ordered Hf₀.₇₅Zr₀.₂₅S₂ in P3̄m1, no. 164 by r2SCAN meta-GGA (remark: doubtful: it includes the strain energy of another functional's geometry) → formation energy from the elements -1.84 eV/atom
MgCaZn₃Te₅ in Imm2, no. 44 by rVV10 → volume 33.4 Å3/atom
TlCu₂Bi in Pmmn, no. 59 by DFT (PBEsol) → formation energy from the elements 0.15 eV/atom
ordered Sn₀.₅Ge₀.₅ in P3m1, no. 156, at 1.5 GPa by r2SCAN-L → average DOS within approximately ±0.2 eV of the Fermi level 0.130 states/eV per atom